{"formula": "Be1 Si1 Te4 Tl2(100) slab", "sg": "I-42m", "case": "film thickness 12.5 Å", "xc": "HSE06", "calculated band gap [eV]": 0.96}